DFT results

Cr3V13 (space group Amm2), H_i^{×}, Cr-rich limit, 32-atom supercell
functional: HSE06 hybrid DFT
remark: doubtful: it includes the strain energy of another functional's geometry
defect formation energy: -0.72 eV

CaCsHF2 (space group P4/mmm), Ba_Cs, 1 out of 8
functional: HSE06 hybrid DFT
remark: doubtful: it includes the strain energy of another functional's geometry
substitution energy: 1.54 eV

ZrTiO4, (110) film, about 7 Å thick ({100} on the underlying tetragonal axes), with S for the outermost O
functional: r2SCAN meta-GGA
computed smallest direct gap: 1.284 eV

ZrTi3Te12 (space group Cm)
functional: rVV10
density of states within about 0.4 eV of the Fermi level: 0.399 states/eV per atom
energy of mixing from ZrTe3 and TiTe3 in the P21/m structure: 5.674 meV/atom

RuBa2LiO6 (space group R-3m)
functional: HSE06 hybrid DFT
largest spin moment on one atom: 0.580 μB

SnLa2BaO6 (space group P21/c), (001)-oriented surface, d_slab = 17.4 Å
functional: GGA-PBEsol
electron affinity: 1.13 eV

Ti4La3CaO12 (space group Pm), v_O^{×} (site 2 of 8), supercell of 40 atoms
functional: GGA-PBEsol
density of states within about 0.4 eV of the Fermi level: 0.402 states/eV per atom

LiP (space group P21/c), (010)-oriented surface, d_slab = 4.9 Å
functional: HSEsol
computed smallest direct gap: 0.483 eV

Cd2RaSb2 (space group P-3m1), (11-20)-oriented surface, d_slab = 12.0 Å
functional: HSE06 hybrid DFT
ionization energy: 3.93 eV

Zr2CuZn6 (space group P-3m1), (10-10) surface, 9.3 Å film
functional: r²SCAN+SOC
density of states within about 0.2 eV of the Fermi level: 0.588 states/eV per atom

Mg4Zn2Cd2TeSSe6 (space group Cm)
functional: GGA-PBEsol
energy of formation: -0.87 eV/atom

TiZrHf4N6 (space group P3), v_N^{×}, supercell of 36 atoms
functional: r2SCAN meta-GGA
mean outward shift of the defect site's first shell of neighbours: 0.029 Å
largest shift of a host atom: 0.078 Å